Computed values

HfO2 [Pca21], Zr on Hf's site next to a vacancy of O, charge +1, spin 1/2, on the O site with 3 Hf at a mean 2.10 Å, about C1 symmetry, nucleus: O with 2 Hf at 2.05 to 2.15 Å and 1 Zr at 2.12 Å, 2.12 Å from the atom with the most spin; DD-PBE0 on HSE06 geometries (remark: the electron may be partly the host's own); ¹⁷O A_iso: -8.88 MHz; axial component of the ¹⁷O hyperfine tensor, (A∥ − A_iso)/2: -3.41 MHz; ¹⁷O quadrupolar coupling constant CQ: 0.96 MHz; spin density integrated over the atom's Voronoi cell: 0.047 electrons
monoclinic ZrO2 [P2_1/c], N-Nb pair (NO–NbZr), charge +1, spin 1/2, on the O site with 3 Zr at a mean 2.09 Å, about C1 symmetry, nucleus: O with 3 Zr at 2.19 to 2.28 Å and 1 Nb at 2.23 Å, 2.85 Å from the atom with the most spin; PBEsol on HSE06 geometries (remark: this charge is never the stable one); ¹⁷O A_iso: -6.55 MHz; axial component of the ¹⁷O hyperfine tensor, (A∥ − A_iso)/2: -4.53 MHz; ¹⁷O quadrupolar coupling constant CQ: -1.72 MHz; spin density integrated over the atom's Voronoi cell: 0.029 electrons